DFT results

DFT-PBEsol gives TiAsPO6F2 (space group #156) (remark: doubtful: it includes the strain energy of another functional's geometry) an alloy formation enthalpy from the P-3m1 parent compounds TiP2O6F2 and TiAs2O6F2 of 8.370 meV per atom.